1. (110)-oriented Ti2MoSb surface (space group P4/mmm), 7.2 Å film: r2SCAN average DOS within approximately ±0.2 eV of the Fermi level 0.876 states/eV per atom
2. (11-20)-oriented SrAg2Te2 surface (space group P-3m1), 6.9 Å film: vdW-DF-C09 calculated smallest direct gap 1.326 eV